HSE06 gives K3Sc3PoSe5 (P21/m, No. 11) a calculated minimum direct band gap of 1.15 eV and a calculated SOC-corrected band gap of 0.74 eV.